Compound	Space group	Functional	Relative DMFT spectral weight of the magnetic ions at the poorer gap edge (taken as 0 for no gap or a gap set by a wide band) [%]	Average long-lived magnetic moment of the Mn atoms from DMFT [μB]
Ir7Mn	Fm-3m	PBEsol+DMFT at 600 K with a fixed double counting	0.00	2.70